formula & space group & case & functional & remark & result \\
\hline
cubic cobalt disilicide & Fm-3m & substrate-free layer, 0.61 nm thick, parallel to the (111) plane, 6-atomic-layer slab, Si-terminated on both sides, unrelaxed spacing of 0.77 Å to the subsurface Co layer, ordered N adlayer of 8.2 atoms/nm² on the top surface & r2SCAN & the adsorbed layer is unstable against desorbing as molecules & adsorption height of N relative to the highest film atom 0.50 Å; closest contact distance from adsorbed nitrogen to any silicon atom 1.74 Å; closest contact distance from adsorbed nitrogen to any cobalt atom 1.91 Å \\
trigonal ditungsten carbide & P-31m & Al$_{\mathrm{W}}$ center & r2SCAN & not checked against measurements & solution energy of Al relative to bulk Al and bulk W 0.09 eV \\
cubic trimolybdenum silicide & Pm-3n & Mo lattice sites left vacant at random, 6.2 defects per 100 lattice sites, i.e. 8% of the Mo sublattice, static lattice, directionally averaged & r2SCAN + Kubo-Greenwood on PBEsol geometries & not checked against measurements & residual resistivity ρ$_{0}$ 105 uOhm cm; ratio of residual resistivity ρ$_{0}$ to defect content 17 μΩ cm per % of sites \\
cubic iridium & Fm-3m & Ru substituting for Ir at the unstable stacking fault for 1/6[11-2] slip on (111) & RPBE on r2SCAN geometries & not checked against measurements & segregation energy at the site closest to the fault plane (negative = bound) 0.055 eV; segregation energy at the lowest-energy site near the fault (negative = bound) -0.035 eV \\
W(110) at a terrace loading of 0.9 Br/nm² & - & etch step *WBr + *Br → WBr2(g) (the W is an adatom, and takes Br from the terrace), A = 1.13 nm² per surface cell & rev-vdW-DF2//r2SCAN+rVV10 & not checked against measurements; the open-shell product is less sure & reaction energy of the product desorption step 7.19 eV \\
fluorinated α-Al$_{2}$O$_{3}$(0001) with 15.3 F/nm² & - & top Al atom (originally bonded to 3 O and 3 F) carrying 1 I (the surface has 1 F fewer), A = 1.37 nm² per surface cell & r2SCAN+rVV10 & - & q$_{Bader}$(Al) 2.57 e; Δz of the Al atom (positive outward) 0.09 Å; shortest Al–surface bond length 1.77 Å; number of remaining Al–surface bonds 5 \\
wurtzite Al0.67Sc0.33N with In on 12.5% of the cation sites & - & stress-free, one quasi-random Al26Sc16In6N48 cell, uniform polarization reversal through the layered hexagonal structure & r2SCAN+rVV10 & - & mean anion displacement relative to the cations 1.088 Å; average effective charge carried by an anion during switching -3.02 e \\
gaseous PhEt & - & PhEt: ethylbenzene & PBE0-D3(BJ) & - & shortest C-H distance 1.080 Å; longest C-H bond length 1.09 Å; shortest carbon-carbon distance 1.390 Å; upper end of the C-C bond length range 1.52 Å \\